Compound & Symmetry & Case & Method & Result \\
\hline
ordered NiSi0.25Ge0.75 & Pm & -1% equibiaxial strain in (001) & DFT (PBE) & volume 13.2 Å³ per atom \\
AlTaC2 & P3m1 & - & AM05 & density of states within about 0.4 eV of the Fermi level 0.109 states/eV per atom \\